GaMnCuS3 [P1, #1], neutral Cu_Ga defect, 36-atom cell
functional: PBEsol
remark: doubtful: the moment doesn't fit the electron count, so bands are partly filled on this k-mesh
M_tot per cell: 1.579 μB
largest on-site spin moment: 3.945 μB